Simulation summary

K2Hg3F8 (C2/m); r²SCAN shifted to the HSE06 gap; refractive index extrapolated to infinite wavelength: 1.54; optical permittivity ε_opt: 2.36; RI at 589 nm: 1.56; Δn (long-wavelength limit): 0.040; Δn(589 nm): 0.044; Abbe number: 39
C4H24B2MgN4 (P21212); r²SCAN+rVV10 shifted to the HSE06 gap; refractive index extrapolated to infinite wavelength: 1.59; optical permittivity ε_opt: 2.52; RI at 589 nm: 1.60; Δn (long-wavelength limit): 0.008; Δn(589 nm): 0.009; Abbe number: 60
CoPO4 (Pna21); r²SCAN+U shifted to the HSE06 gap; refractive index extrapolated to infinite wavelength: 1.78; optical permittivity ε_opt: 3.16; RI at 589 nm: 1.88; Δn (long-wavelength limit): 0.030; Δn(589 nm): 0.042; Abbe number: 7.4
TlCu2HfBr8 (P-1); r²SCAN+rVV10 shifted to the HSE06 gap; refractive index extrapolated to infinite wavelength: 2.39; optical permittivity ε_opt: 5.70; RI at 589 nm: 1.94; Δn (long-wavelength limit): 0.439; Δn(589 nm): 0.653; photon energy at which the direct absorption coefficient reaches 1 μm⁻¹: 0.95 eV
Rb4YAc3O8 (R-3m); r²SCAN shifted to the HSE06 gap + SOC; refractive index extrapolated to infinite wavelength: 1.84; optical permittivity ε_opt: 3.39; RI at 589 nm: 1.87; Δn (long-wavelength limit): 0.063; Δn(589 nm): 0.069; Abbe number: 35
KPbBr3 (Cmcm); r²SCAN+rVV10 shifted to the HSE06 gap; refractive index extrapolated to infinite wavelength: 2.02; optical permittivity ε_opt: 4.07; RI at 589 nm: 2.10; Δn (long-wavelength limit): 0.019; Δn(589 nm): 0.032; Abbe number: 16
AgBiSe2 (R-3m); r²SCAN+rVV10 shifted to the HSE06 gap; refractive index extrapolated to infinite wavelength: 3.09; optical permittivity ε_opt: 9.52; RI at 589 nm: 3.81; Δn (long-wavelength limit): 0.005; Δn(589 nm): 0.378; photon energy at which the direct absorption coefficient reaches 1 μm⁻¹: 2.19 eV
paralammerite (Cu3(AsO4)2); r²SCAN shifted to the HSE06 gap; refractive index extrapolated to infinite wavelength: 1.91; optical permittivity ε_opt: 3.67; RI at 589 nm: 1.97; Δn (long-wavelength limit): 0.084; Δn(589 nm): 0.094; Abbe number: 21 [observed: Cu3(AsO4)2 (lammerite, P21/c): refractive index = 1.9 (at 589 nm)]
Fe(SO4)F (C2/c); r²SCAN+U shifted to the HSE06 gap; refractive index extrapolated to infinite wavelength: 1.77; optical permittivity ε_opt: 3.14; RI at 589 nm: 1.82; Δn (long-wavelength limit): 0.070; Δn(589 nm): 0.094; Abbe number: 18
SrNiRuO6 (C2); r²SCAN+U shifted to the HSE06 gap; refractive index extrapolated to infinite wavelength: 2.81; optical permittivity ε_opt: 7.89; RI at 589 nm: 2.46; Δn (long-wavelength limit): 0.443; Δn(589 nm): 0.365; photon energy at which the direct absorption coefficient reaches 1 μm⁻¹: 1.44 eV
SrAg6F8 (R-3); r²SCAN shifted to the HSE06 gap; refractive index extrapolated to infinite wavelength: 1.79; optical permittivity ε_opt: 3.20; RI at 589 nm: 1.84; Δn (long-wavelength limit): 0.003; Δn(589 nm): 0.007; photon energy at which the direct absorption coefficient reaches 1 μm⁻¹: 2.87 eV
Y3IrO7 (P21/m); r²SCAN shifted to the HSE06 gap; refractive index extrapolated to infinite wavelength: 2.35; optical permittivity ε_opt: 5.52; RI at 589 nm: 2.33; Δn (long-wavelength limit): 0.203; Δn(589 nm): 0.901; photon energy at which the direct absorption coefficient reaches 1 μm⁻¹: 1.77 eV
NaBeB3O6 (Pna21); r²SCAN shifted to the HSE06 gap; refractive index extrapolated to infinite wavelength: 1.53; optical permittivity ε_opt: 2.33; RI at 589 nm: 1.54; Δn (long-wavelength limit): 0.068; Δn(589 nm): 0.070; Abbe number: 76
TlNiInBr6 (P312); r²SCAN+U+rVV10 shifted to the HSE06 gap; refractive index extrapolated to infinite wavelength: 2.01; optical permittivity ε_opt: 4.05; RI at 589 nm: 2.09; Δn (long-wavelength limit): 0.004; Δn(589 nm): 0.007; Abbe number: 16
AuIrS2 (P63/mmc); r²SCAN shifted to the HSE06 gap; refractive index extrapolated to infinite wavelength: 3.12; optical permittivity ε_opt: 9.75; RI at 589 nm: 3.55; Δn (long-wavelength limit): 0.157; Δn(589 nm): 0.442; photon energy at which the direct absorption coefficient reaches 1 μm⁻¹: 2.42 eV
Na2MgGeS4 (I-4); r²SCAN shifted to the HSE06 gap; refractive index extrapolated to infinite wavelength: 2.01; optical permittivity ε_opt: 4.05; RI at 589 nm: 2.09; Δn (long-wavelength limit): 0.038; Δn(589 nm): 0.038; Abbe number: 19